Task: estimate the DFT (r2SCAN) result for ordered Sn₀.₂₅Si₀.₂₅Ge₀.₅ in Cm.
Answer: mean atomic volume 25 Å³ per atom

Q: What does optB86b-vdW give for a neutral V_Ga center (site 1 of 2) in BiGa₂Se₄ in P4/nnc (28-atom supercell, elemental reference states) (remark: doubtful: it includes the strain energy of another functional's geometry)?
A: The formation energy E_f is 4.2 eV.

Task: estimate the PW91 result for the (112̄0) ordered Sc₀.₅Ga₀.₅N surface in P3m1 (8.4 Å slab).
Answer: ionization potential (IP) 4.4 eV

Task: estimate the DFT (PBEsol) result for the (11-20) surface of wurtzite InP in P63mc (14.7 Å film).
Answer: electron affinity (EA) 4.3 eV
In experiments on InP (zincblende, F-43m), the electron affinity is 4.35 eV (300 K).

Q: What does DFT-LDA give for the (0001) hcp Co surface in P6₃/mmc (7.9 Å slab)?
A: The density of states within about 0.2 eV of the Fermi energy is 0.935 states/eV per atom, the spin polarization ratio near the Fermi energy is -63.63 % and the maximum spin magnetic moment on a single atom is 1.645 μ_B.

Task: estimate the DFT (r2SCAN) result for a neutral V_C center in Si₄C₃Ge in P4̄3m (64-atom supercell, elemental reference states).
Answer: formation energy E_f -0.1 eV

Q: What does DFT (r2SCAN) give for the (110) BN surface in F4̄3m (6.4 Å slab)?
A: The calculated bandgap is 2.8 eV.
Experiment gives bulk BN (zincblende, F-43m) a band gap of 6.4 eV (300 K).

Task: estimate the DFT (PBEsol) result for the (100) GaIn₂As₃ surface in I4̄m2 (4.2 Å slab).
Answer: ionization potential (IP) 5.1 eV

Q: What does DFT (PBEsol) give for a Ga_Sn center in NaCl-type SnSe (1 out of 16)?
A: The lattice parameter a is 5.921 Å, the avg. dopant–NN distance (6 neighbors) is 2.942 Å and the lattice volume change on a per-atom basis is -1.262 %.

Q: What does SCAN give for the (100) ordered Ga₀.₄Al₀.₆Sb surface in Imm2 (6.5 Å slab)?
A: The calculated smallest valence-to-conduction band gap at the same k-point is 0.411 eV.

Task: estimate the MACE-MPA-0 (machine-learned potential) result for a neutral Nb-on-W antisite in NbW2MoSe8 in P-6m2 (36-atom cell, from the pure elements) (remark: doubtful: it includes the strain energy of another functional's geometry).
Answer: formation energy E_f -1.1 eV

Q: What does r2SCAN+D3(BJ) give for Bi substituting for S in WS2 in P63/mmc (1 in 16)?
A: The total magnetic moment per cell is 0.989 μ_B and the maximum spin magnetic moment on a single atom is 0.144 μ_B.